{"compound": "amorphous Al0.6B0.4O1.5 on SiGe", "method": "r2SCAN with hybrid band edges", "remark": "a learned potential made the glass; this method failed its lab check", "electron barrier [eV]": 2.544, "hole barrier [eV]": 4.90}